Within transition-state theory on optB88-vdW//r²SCAN+rVV10, the reaction OH* + PhCOOH → C7H5O2* + H2O (PhCOOH = benzoic acid) on amorphous Al₂O₃ surface with an OH density of 7.2 nm⁻² (10 Pa gas pressure, 1.11 nm² cell) (remark: r2SCAN+rVV10 missed its lab check on sticking probabilities; a lower path may exist; an unconfirmed saddle; one patch of a glass that a learned potential made; the slab has a lower form; with estimated vibrations) is found to have a log10 of the rate constant of the reverse reaction in s⁻¹ at 250 °C of 12.1 and a base-10 logarithm of the reactive sticking coefficient, 250 °C of 0.0. Within r²SCAN+rVV10 with HSE06 band edges + a hydrogenic model with r²SCAN's band mass, the point defect Li_{Cd} in wurtzite cadmium selenide (best-case growth conditions for incorporation, μ_Li = -2.13 eV and μ_Cd = -1.45 eV with the elemental standard states as zero) (remark: not checked against measurements) is found to have a formation energy at the VBM for charge state 0 of 1.14 eV. Within r²SCAN-D4//ωB97X-D3(BJ), dissociative electron attachment to gas-phase ZnCl₂(THF) yielding Cl⁻ and ZnCl(THF) (thf: tetrahydrofuran) (remark: not checked against measurements) is found to have a thermochemical reaction threshold ΔE(0 K) of 1.03 eV. Within optB88-vdW//rev-vdW-DF2, the reaction SiClCH2CHCH2* → CH2CHCH2* + SiCl* on Ni-terminated δ-Ni2Si(100) (axes b < a < c) (remark: the same calculation in rev-vdW-DF2 missed its lab check; the surface itself rearranges) is found to have an E_TS − E_IS, with the adsorbed reactant as initial state of 0.70 eV. The point defect Si_{Hf} in cubic hafnium mononitride (HfN) (No. 225) (element-rich limits at μ_i = μ_i(pure element) or where a vacancy formation energy reaches zero, other compounds neglected) was studied in PBEsol on r²SCAN geometries (remark: not checked against measurements), where its defect formation energy of dissolved Si, Hf-rich chemical potentials, bulk Si reference equals 4.17 eV and its defect formation energy of dissolved Si, N-rich chemical potentials, bulk Si reference equals 2.27 eV. Within PW6B95-D3(BJ)//ωB97X-D3(BJ), the reactant complex of the gas-phase reaction Hf(CH3O)3Cp + Si(NH2)4 → Hf(CH3O)3(NH2) + Si(NH2)3(cyclo[CHCHCHCHCH]) (singlet; second reactant: a molecular model of an amino group; surface modeled: silicon nitride) (remark: not checked against measurements) is found to have a ΔH_298 with respect to the isolated reactants of -53.8 kJ mol⁻¹. Within r²SCAN+rVV10//rev-vdW-DF2, the reaction Ru(acac)3* + O* → Ru(acac)2* + CH3C(O)2CHC(CH3)O* on Ru(0001) precovered with 5.0 O per nm² (1.59 nm² cell, acac: acetylacetonate) (remark: the same calculation in rev-vdW-DF2 missed its lab check on clean surfaces' barriers; the barrier may be far too high, as the path may not begin at the reactant's lowest pose; the barrier may be too low, as DFT didn't follow the whole path; DFT didn't follow the whole path) is found to have a transition-state energy relative to the separately adsorbed reactants of 1.92 eV. An O atom (bonded to 2 In and 1 Zn; 3.29 Å from the defect) at an O vacancy holding two H (charge 0; as two H on metals; the missing O was bonded to 2 In, 1 Ga and 1 Zn; nearest metals Zn at 2.0 Å, Ga at 2.4 Å, In at 2.5 Å, In at 2.5 Å and Ga at 3.3 Å) in InGaZnO₄ in a low-density amorphous state at 4.75 g/cm³ was studied in LAK on r²SCAN geometries (remark: such values missed their lab check; a learned potential made the glass), where its NQCC C_Q for ¹⁷O equals 4.55 MHz. lone ruthenium atom on a free-standing one-layer 1H-WSe₂ membrane with a small pore of two neighbouring missing Se columns was studied in HSE06+rVV10 on r²SCAN+rVV10 geometries (remark: the same calculation in r2SCAN+rVV10 missed its lab check), where its binding energy at the global-minimum site with respect to the free atom, positive if bound equals 4.98 eV, its energy at the penetration transition state, referenced to the free atom equals -4.68 eV, its energy at the global minimum site vs. adatom on the pristine sheet equals -3.03 eV and its energy at the through-sheet saddle point with respect to an adatom on the defect-free sheet equals -2.74 eV. The reaction AsH3(g) → AsH2* + H* (dissociative adsorption) at the two atoms of one dimer (bare Ge and bare Ge) on adsorbate-free Ge₀.₈₇₅Sn₀.₁₂₅(001)-(2×1) with its in-plane lattice constrained to that of Ge (−1.9%) (2.56 nm² supercell) was studied in transition-state theory on rev-vdW-DF2//r²SCAN+rVV10 (remark: r2SCAN+rVV10 missed its lab check on barriers; one random arrangement of the alloy), where its common logarithm of the barrier-crossing frequency per free site, in s⁻¹, from the gas at 1 Torr and 300 °C equals 0.7, its common logarithm of the barrier-crossing frequency per free site, in s⁻¹, from the gas at 1 Torr and 400 °C equals 1.0, its common logarithm of the barrier-crossing frequency per free site, in s⁻¹, from the gas at 1 Torr and 500 °C equals 1.2, its base-10 logarithm of the rate constant (s⁻¹) at 300 °C, with the adsorbed state as the initial state equals 6.5, its base-10 logarithm of the rate constant (s⁻¹) at 400 °C, with the adsorbed state as the initial state equals 7.4 and its base-10 logarithm of the rate constant (s⁻¹) at 500 °C, with the adsorbed state as the initial state equals 8.0. Within ωB97M-V//ωB97X-D3(BJ), the gas-phase dissociation MoOF3⁻ → MoF3⁻ + O (remark: not checked against measurements; a ground state's spin is unsure) is found to have a reaction energy for dissociation at 0 K of 6.99 eV. the reaction MoF6(g) + (CH3)2NNH2(g) → Mo(s) + 2 HCN(g) + 6 HF(g) was studied in RPBE//rev-vdW-DF2 (remark: this method missed its lab check, putting depositions too far uphill), where its ΔE_el for the reaction equals 3.63 eV, its Gibbs free energy of reaction at 200 °C and 1 bar partial pressure of each gas equals -0.97 eV, its Gibbs free energy of reaction at 300 °C and 1 bar partial pressure of each gas equals -1.85 eV and its Gibbs free energy of reaction at 400 °C and 1 bar partial pressure of each gas equals -2.73 eV.